Calculated properties

Within BEEF-vdW, a neutral K interstitial in K5PdO2Br (P4/mmm) (36-atom cell, from the pure elements) (remark: doubtful: it includes the strain energy of another functional's geometry) is found to have a formation energy of 1.06 eV.
The neutral point defect V_Zn (site 2 of 5) in Zn5Cd5S8Se2 (No. 8) (vs. pure elements, 40 atoms/cell) was studied in r²SCAN, where its formation energy equals 4.48 eV.
Neutral vanadium on the Pt site (12-fold site) in V-Fe-Pt compound V2FePt6 (No. 189) (vs. pure elements, 27 atoms/cell) was studied in r²SCAN (remark: not the ground state; doubtful: it includes the strain energy of another functional's geometry), where its formation energy equals -0.33 eV.
A neutral Pt vacancy (next to 3 Se and 3 Te) in Hf2Pt2Se5Te3 (Pm) (24-atom cell, from the pure elements) was studied in GGA-PBEsol (remark: doubtful: it includes the strain energy of another functional's geometry), where its formation energy equals 2.09 eV.
Within optPBE-vdW, the neutral point defect V_Sn in Ba-Cu-Sn compound BaCuSn (No. 194) (vs. pure elements, 24 atoms/cell) (remark: doubtful: it includes the strain energy of another functional's geometry) is found to have a formation energy of 1.79 eV.
Within BEEF-vdW, the neutral point defect V_Y (site 1 of 2) in Y2Cu2GeSn (No. 156) (vs. pure elements, 24 atoms/cell) (remark: doubtful: it includes the strain energy of another functional's geometry) is found to have a formation energy of 2.93 eV.
Within BEEF-vdW, the neutral point defect V_Ge (site 2 of 9) in Ge9Si2C (No. 156) (vs. pure elements, 48 atoms/cell) (remark: doubtful: it includes the strain energy of another functional's geometry) is found to have a formation energy of 2.33 eV.
Within PBEsol+D3(BJ), the neutral point defect Se_i in Sn4S3Se4Te (No. 160) (vs. pure elements, 24 atoms/cell) (remark: doubtful: it includes the strain energy of another functional's geometry) is found to have a formation energy of 0.38 eV.
The neutral point defect Tl_Lu (8-fold site) in Lu-Tl compound Lu5Tl3 (No. 193) (32-atom supercell, Tl-rich conditions) was studied in GAM (remark: doubtful: it includes the strain energy of another functional's geometry), where its formation energy equals 1.01 eV.
The neutral point defect Y_i in AgYSeTe (No. 35) (vs. pure elements, 32 atoms/cell) was studied in GGA-PBEsol, where its formation energy equals -0.36 eV.
A neutral Pd-on-Ti antisite in MgTiPd (P4/nmm) (54-atom cell, from the pure elements) was studied in SevenNet-l3i5 (machine-learned potential) (remark: doubtful: it relaxed to a cell whose proportions differ from the given one's by over 8%), where its formation energy equals -0.60 eV.
A neutral Ge vacancy (site 4 of 4) in Ge3C2 (I-4m2) (50-atom cell, Ge-rich) was studied in r²SCAN, where its formation energy equals -4.56 eV.
Within LAK, the neutral point defect V_Ge (site 6 of 7) in Ge11Si (No. 146) (48-atom supercell, Si-rich conditions) (remark: doubtful: it includes the strain energy of another functional's geometry) is found to have a formation energy of 2.82 eV.
The neutral point defect V_Sr in SrCa2YSe4 (strontium calcium yttrium selenide) (No. 10) (vs. pure elements, 32 atoms/cell) was studied in HSE (remark: doubtful: it includes the strain energy of another functional's geometry), where its formation energy equals 1.45 eV.
Within HSE, the neutral point defect Co_N in NiCoY2B2N2 (No. 115) (vs. pure elements, 32 atoms/cell) (remark: doubtful: it includes the strain energy of another functional's geometry) is found to have a formation energy of 5.52 eV.
Within PBEsol+D3(BJ), the neutral point defect V_P (site 1 of 2) in In6N2P3As (No. 8) (vs. pure elements, 36 atoms/cell) (remark: doubtful: it includes the strain energy of another functional's geometry) is found to have a formation energy of 1.71 eV.
The neutral point defect V_P (site 1 of 2) in Al3PAsSb (No. 1) (vs. pure elements, 48 atoms/cell) was studied in HSE (remark: doubtful: it includes the strain energy of another functional's geometry), where its formation energy equals 4.37 eV.
Within HSE, the neutral point defect V_Te in LaSrTeSe (No. 160) (vs. pure elements, 28 atoms/cell) (remark: doubtful: it includes the strain energy of another functional's geometry) is found to have a formation energy of 4.29 eV.
Within SevenNet-l3i5 (machine-learned potential), the neutral point defect He_i in Ta2NbMoB4 (tantalum niobium molybdenum boride) (No. 38) (vs. pure elements, 24 atoms/cell) is found to have a formation energy of 4.68 eV.
Within r²SCAN, the neutral point defect V_O (3-fold site) in BiFeAl2O6 (bismuth iron aluminum oxide) (No. 146) (vs. pure elements, 40 atoms/cell) (remark: not the ground state; doubtful: a label or description may not fit the structure that was computed) is found to have a formation energy of 3.70 eV.
Within LDA, the neutral point defect Ti_W in TiWB2 (titanium tungsten boride) (No. 26) (vs. pure elements, 32 atoms/cell) (remark: doubtful: it includes the strain energy of another functional's geometry) is found to have a formation energy of -0.67 eV.
Within r²SCAN, a neutral O interstitial in WIr3 (Pm-3m) (32-atom cell, W-rich) is found to have a formation energy of 2.37 eV.
The neutral point defect V_O (5-fold site) in Ba2CuZnO4 (barium copper zinc oxide) (No. 123) (vs. pure elements, 32 atoms/cell) was studied in r²SCAN, where its formation energy equals 3.63 eV.
Within GGA-PBEsol, the neutral point defect Co_Al (site 1 of 3) in Nb-Co-Al compound NbCo4Al5 (No. 123) (vs. pure elements, 40 atoms/cell) is found to have a formation energy of 2.01 eV.